When a shorted metal-insulator-metal capacitor with MoSi2(110) electrodes and a wurtzite GaN(0001) dielectric (8 cation planes thick, tetragonal MoSi2 strained to fit the film, single domain) is calculated with r²SCAN+rVV10 (remark: this method missed its lab check; the electrode is strained by up to 5.8%; an electrode reconstructed; an interface reacted; includes any change in the interface's bonding), the ΔφBn on switching P from pointing toward the electrode to pointing away from it is -0.65 eV, the n-type Schottky barrier shift for P away from the electrode relative to P toward it, rescaled to a thick ferroelectric layer is -0.64 eV and the effective screening length of the electrodes is -0.021 Å.